{"formula": "In2AlGaSe4", "sg": "No. 1", "xc": "WC", "remark": "doubtful: it includes the strain energy of another functional's geometry", "energy of mixing from InAlSe2 and InGaSe2 in the P-1 structure [meV/atom]": 0.851}